| formula | symmetry | case | method | remark | result |
|---|---|---|---|---|---|
| La2SbO2 | I4/mmm, No. 139 | in the La2BiO2 lattice | r2SCAN | - | avg. NN distance rNN 2.642 Å; mean distance between the antimony site and the 20 closest atoms 3.936 Å |
| Mn2NCl | P3m1 | +2.4% biaxial strain in the (0001) plane, other dimensions held | PBE | - | avg. NN distance rNN 2.022 Å; minimum distance from Cl to its nearest neighbors 2.475 Å; longest Cl bond length in the first coordination shell 2.514 Å |
| ordered Ge0.375Si0.625 | P3m1, No. 156 | strained +1.12% in shear between [1-100] and [0001] | PBEsol | - | avg. NN distance rNN 2.383 Å; minimum distance from Si to its nearest neighbors 2.368 Å; longest Si bond length in the first coordination shell 2.421 Å |
| Sn3PbS2Se2 | - | sheet, +3% biaxial strain in its plane | PBEsol | - | avg. NN distance rNN 2.637 Å; distance between the outermost atomic planes 2.792 Å; minimum distance from Pb to its nearest neighbors 2.642 Å; longest Pb bond length in the first coordination shell 3.172 Å |
| ZrSiC2 | R3m | +4.5% biaxial strain in the (0001) plane, other dimensions held | PBE | - | avg. NN distance rNN 2.028 Å; minimum distance from C to its nearest neighbors 1.923 Å; longest C bond length in the first coordination shell 2.273 Å |
| ordered AlSe0.5S0.5 | - | two-dimensional crystal, ε_biax = +2% in plane | PBE | - | avg. NN distance rNN 2.422 Å; distance between the outermost atomic planes 4.751 Å; minimum distance from Al to its nearest neighbors 2.379 Å; longest Al bond length in the first coordination shell 2.589 Å |
| IrCo | R-3m | -2.25% biaxial strain in the (0001) plane, other dimensions held | PBE | not the ground state | avg. NN distance rNN 2.585 Å; minimum distance from Co to its nearest neighbors 2.585 Å; longest Co bond length in the first coordination shell 2.604 Å |
| GaAuGeSe4 | I-4, No. 82 | strained +6.75% in shear between [001] and [100] | PBE | - | avg. NN distance rNN 2.450 Å; minimum distance from Ga to its nearest neighbors 2.451 Å; longest Ga bond length in the first coordination shell 2.494 Å |
| VInSr2O6 | Fm-3m, No. 225 | strained +1.5% in shear between [110] and [001] | r2SCAN | - | avg. NN distance rNN 2.080 Å; minimum distance from V to its nearest neighbors 1.870 Å; longest V bond length in the first coordination shell 1.870 Å |
| Sn2Cs2Cl3Br3 | Cm, No. 8 | in the Cs2Ge2Cl3Br3 lattice | LDA | - | avg. NN distance rNN 2.831 Å; mean distance between the tin site and the 6 closest atoms 2.644 Å |
| Sr2BiTaO6 | Amm2 | +4.5% shear strain between [001] and [100] | PBEsol | - | avg. NN distance rNN 2.085 Å; minimum distance from Bi to its nearest neighbors 2.210 Å; longest Bi bond length in the first coordination shell 2.412 Å |
| Zn8S2Se3Te3 | Pm, No. 6 | (001)-plane biaxial strain: -4.5%, cell clamped out of plane | PBE | - | avg. NN distance rNN 2.404 Å; minimum distance from S to its nearest neighbors 2.309 Å; longest S bond length in the first coordination shell 2.357 Å |
| Al12Hf3Sc | P4mm, No. 99 | -3% uniaxial deformation along [001], cell otherwise fixed | PBE | - | avg. NN distance rNN 2.825 Å; minimum distance from Sc to its nearest neighbors 2.815 Å; longest Sc bond length in the first coordination shell 2.961 Å |
| Mo2S2SeTe | P3m1 | +3% biaxial strain in the (0001) plane, other dimensions held | PBE+D3(BJ) | - | avg. NN distance rNN 2.503 Å; minimum distance from Mo to its nearest neighbors 2.429 Å; longest Mo bond length in the first coordination shell 2.719 Å |
| ordered GeSe0.5Te0.5 | Cm, No. 8 | (010)-plane biaxial strain: +2%, cell clamped out of plane | r2SCAN | - | avg. NN distance rNN 2.680 Å; minimum distance from Se to its nearest neighbors 2.630 Å; longest Se bond length in the first coordination shell 3.353 Å |
| GeBiSbTe4 | - | two-dimensional crystal, ε_biax = +1% in plane | PBEsol | - | avg. NN distance rNN 2.980 Å; distance between the outermost atomic planes 10.93 Å; minimum distance from Ge to its nearest neighbors 2.822 Å; longest Ge bond length in the first coordination shell 2.822 Å |
| FeMg3F8 | Cmmm, No. 65 | strained +3.6% in shear between [010] and [100] | PBEsol | - | avg. NN distance rNN 1.994 Å; minimum distance from F to its nearest neighbors 1.980 Å; longest F bond length in the first coordination shell 2.093 Å |
| Cd2YGe2 | P-3m1, No. 164 | in the YAl2Ge2 lattice | PBE | - | avg. NN distance rNN 2.686 Å; mean distance between the cadmium site and the 4 closest atoms 2.675 Å |
| HfZrBa2O6 | P4/mmm, No. 123 | in the Ba2ZrTiO6 lattice | PBE | - | avg. NN distance rNN 2.233 Å; mean distance between the hafnium site and the 6 closest atoms 2.063 Å |
| Ti2Ga | P63/mmc | +2% uniaxial strain along [11-20], other dimensions held | PBE | - | avg. NN distance rNN 2.666 Å; minimum distance from Ti to its nearest neighbors 2.631 Å; longest Ti bond length in the first coordination shell 2.990 Å |
| 1T-niobium ditelluride | P-3m1, No. 164 | strained +2.25% in shear between [1-100] and [0001] | PBE+D3(BJ) | - | avg. NN distance rNN 2.786 Å; minimum distance from Te to its nearest neighbors 2.786 Å; longest Te bond length in the first coordination shell 2.795 Å |
| ZrSSe | R3m | on the lattice of MoSSe | PBE+D3(BJ) | - | avg. NN distance rNN 2.532 Å; mean distance between the zirconium site and the 6 closest atoms 2.565 Å |
| In2GaAlAs4 | Pmm2 | -2.4% biaxial strain in the (100) plane, other dimensions held | PBEsol | - | avg. NN distance rNN 2.470 Å; minimum distance from In to its nearest neighbors 2.565 Å; longest In bond length in the first coordination shell 2.575 Å |
| ordered MnSe0.5Te0.5 | Cm, No. 8 | (010)-plane biaxial strain: +2%, cell clamped out of plane | PBEsol | - | avg. NN distance rNN 2.531 Å; minimum distance from Te to its nearest neighbors 2.665 Å; longest Te bond length in the first coordination shell 2.703 Å |
| trigonal tellurium | - | (0001)-plane biaxial strain: +1.6%, cell clamped out of plane | r2SCAN+D3(BJ) | - | avg. NN distance rNN 2.843 Å; minimum distance from Te to its nearest neighbors 2.843 Å; longest Te bond length in the first coordination shell 2.843 Å |
| LiBSeTe | Pmm2, No. 25 | in the LiBSTe lattice | PBEsol | - | avg. NN distance rNN 2.195 Å; mean distance between the selenium site and the 2 closest atoms 2.021 Å |
| Al2Ru4NbTi | R-3m, No. 166 | (0001)-plane biaxial strain: +1%, cell clamped out of plane | r2SCAN | - | avg. NN distance rNN 2.625 Å; minimum distance from Nb to its nearest neighbors 2.646 Å; longest Nb bond length in the first coordination shell 2.667 Å |
| Al3PN4 | P3m1, No. 156 | in the Al3BN4 lattice | PBE | - | avg. NN distance rNN 1.810 Å; d_avg (P site to first-shell neighbours) 1.733 Å |
| stishovite (SiO2) | P42/mnm | +2.4% shear strain between [001] and [100] | PBE | - | avg. NN distance rNN 1.763 Å; minimum distance from Si to its nearest neighbors 1.763 Å; longest Si bond length in the first coordination shell 1.837 Å |
| WHfTe4 | - | sheet, on the lattice of WMoTe4 | PBE | - | avg. NN distance rNN 2.775 Å; distance between the outermost atomic planes 4.045 Å; mean distance between the hafnium site and the 6 closest atoms 2.860 Å |
| ZrHf2Se6 | - | two-dimensional crystal, ε_biax = -1.5% in plane | PBEsol | - | avg. NN distance rNN 2.646 Å; distance between the outermost atomic planes 3.197 Å; minimum distance from Se to its nearest neighbors 2.644 Å; longest Se bond length in the first coordination shell 2.664 Å |
| PtCrO2 | C2/m, No. 12 | (010)-plane biaxial strain: +2%, cell clamped out of plane | PBEsol | - | avg. NN distance rNN 1.992 Å; minimum distance from O to its nearest neighbors 1.974 Å; longest O bond length in the first coordination shell 2.044 Å |